Computed values

AlGa2InN6Sc2 [Pm]; r²SCAN+D3(BJ)-ATM; alloy formation enthalpy from the Pm parent compounds Sc2InGa3N6 and Sc2InAl3N6: 8.419 meV atom⁻¹